DFT results

formula & system & functional & result \\
\hline
gas-phase abstraction Rh(EtCp)(cod) + CH3 → Rh(cyclo[C(CH2CH2)CHCHCHCH])(cod) + CH4 & cod: 1,5-cyclooctadiene & ωB97X-D3(BJ) & R_C–H (reacting bond in reactant 1) 1.10 Å; MBO(C–H) for the reacting bond in the first reactant 0.97; first reactant's Hirshfeld charge on rhodium 0.35 e; Hirshfeld atomic charge of the carbon at the reaction centre in the first reactant -0.12 e \\
gas-phase abstraction by O from Al(CH3CH(CH3)O)(CH3)2, giving Al(CH3CH(CH2)O)(CH3)2 + OH & - & ωB97X-D3(BJ) & R_C–H (reacting bond in reactant 1) 1.10 Å; MBO(C–H) for the reacting bond in the first reactant 0.97; first reactant's Hirshfeld charge on aluminum 0.61 e; Hirshfeld atomic charge of the carbon at the reaction centre in the first reactant -0.12 e \\
the reactant complex of the gas-phase abstraction Pt(CH3)2(cod) + O → Pt(CH2)(CH3)(cod) + OH & triplet; cod: 1,5-cyclooctadiene & ωB97X-D3(BJ) & C-H bond length (bond that breaks during the reaction) 1.10 Å; Mayer bond order (MBO) of the C–H bond cleaved during the reaction 0.94; O-H internuclear distance for the bond formed in going from reactants to products 2.74 Å; O–H Mayer BO (bond made in the reaction) 0.00 \\